Computed values

Ir2Rh (I4/mmm), (100) surface, 5.4 Å film by PBEsol => electronic DOS in a window of about ±0.2 eV centered on the Fermi energy 1.915 states/eV per atom
Al1 Mg3 Zn1 (No. 12), (110)-oriented surface, 16.7 Å film by HISS => electronic DOS in a window of about ±0.2 eV centered on the Fermi energy 0.352 states/eV per atom